Calculations on Tl₂CdSiTe₄ (No. 121) with r²SCAN+rVV10 yield a valence-band separation Ev1 − Ev2 of 0.37 eV.

With r2SCAN, we obtain for Cr3Pt (Pm-3n) a Vzz at the Cr nucleus of 3.66 ×10²¹ V/m², a (Vxx − Vyy)/Vzz at the Cr site of 0.04, a magnitude of e²qQ/h at the Cr site of 13.3 MHz and a position of the highest-frequency peak in the chromium NQR spectrum of 6.63 MHz.

Calculations on LaScSe₂ (No. 166) with r2SCAN yield an Im ε_inter at ħω = 0.5 eV of 45, an Im ε_inter at ħω = 0.75 eV of 8.7, an Im ε_inter at ħω = 1 eV of 4.0, an Im ε_inter at ħω = 1.25 eV of 2.9, an Im ε_inter at ħω = 1.5 eV of 2.6 and an Im ε_inter at ħω = 2 eV of 2.5.

With r²SCAN+U+rVV10, we obtain for SnVBr4 (P2/m) a band center ε_4p − E_VBM of occupied Br states of -3.43 eV.

With r²SCAN+rVV10, we obtain for YIn₂GeTe₄ (No. 10) a number of 4d electrons per yttrium atom in filled states of 1.9, a number of 5s electrons per indium atom in filled states of 1.7, a centre of gravity of the occupied In 5s states with respect to the Fermi energy of -3.86 eV, a number of 5p electrons per indium atom in filled states of 1.4, a number of 4s electrons per germanium atom in filled states of 1.9 and a centre of gravity of the occupied Ge 4s states with respect to the Fermi energy of -7.30 eV.

With r²SCAN+U, we obtain for MgFe₄(PO₄)₄ (No. 2) a B/G of 2.13, a longitudinal wave velocity of 4.89 km s⁻¹, a sound velocity vT (shear mode) of 2.63 km s⁻¹, an average sound velocity of 2.94 km s⁻¹, a characteristic Debye temperature Θ of 367 K and a glass limit of κ_lat of 0.99 W/(m·K).

In experiments on CdSe (hexagonal, P63mc), the band gap is 1.74 eV. Calculations on B1 CdSe with HSE06 yield a calculated band-gap energy of 0.35 eV.

Calculations on La₄Ir₆O₁₉ (No. 197) with r2SCAN yield a bulk modulus of 137 GPa.

Calculations on eldfellite-type NaV(SO₄)₂ with r²SCAN+U yield a net magnetic moment μ of 0.00 μB/atom.

With r2SCAN, we obtain for Ag₁₄AuIn (No. 38) a calculated band gap including spin-orbit coupling of 0.00 eV.

Calculations on anhydrite III (CaSO₄) (No. 181) with r²SCAN shifted to the HSE06 gap yield a photon energy at which the direct absorption coefficient reaches 1 μm⁻¹ of 8.51 eV, a calculated optical absorption onset relative to Eg of 0.90 eV, a photon energy at which the direct absorption coefficient reaches 10 μm⁻¹ of 8.98 eV, a direct absorption coefficient at 589 nm of 0.00 per μm and a η_max of an ideal 0.5 μm thick solar cell (direct transitions only) of 0.0 %.

Calculations on AgCoCr₄Se₈ (No. 216) with r2SCAN yield an ωp of 2.00 eV, an rms electron group velocity at EF of 2.70 ×10⁵ m/s, a ρ0λ product of 36.7 ×10⁻¹⁶ Ω m² and a degree of transport spin polarisation of -15 %.

Calculations on NdTe₂ (No. 129) with r²SCAN+rVV10 yield an Im ε_inter at ħω = 3 eV of 9.4 and an Im ε_inter at ħω = 5 eV of 12.

Calculations on Pd8InAl2 (C2/m) with r2SCAN yield an Im ε_inter at ħω = 3 eV of 9.3 and an Im ε_inter at ħω = 5 eV of 5.3.

Calculations on the 121Sb Mössbauer spectrum of Sc₃Bi₂Sb (No. 71) with r²SCAN+rVV10 yield a chemical isomer shift of antimony with respect to InSb of 1.35 mm/s, a Sb quadrupole coupling constant of -0.60 mm/s, a Vzz at the Sb nucleus of 1.37 ×10²¹ V/m² and a (Vxx − Vyy)/Vzz at the Sb site of 0.03.

With r2SCAN, we obtain for the 119Sn Mössbauer spectrum of YSn₂Ge (No. 123) a Sn isomer shift relative to CaSnO₃ or SnO₂ of 2.42 mm/s, an electric quadrupole splitting at the tin nucleus of -1.19 mm/s, a Vzz at the Sn nucleus of 14.3 ×10²¹ V/m² and a (Vxx − Vyy)/Vzz at the Sn site of 0.04.